First-principles data

According to PBE, Sc2AlGaO6 [R3, #146] has a cell volume per atom of 10.6 Å3/atom.
At the PBEsol level, SrZnSbF [P4/nmm, #129] shows a cell volume per atom of 21.1 Å3/atom.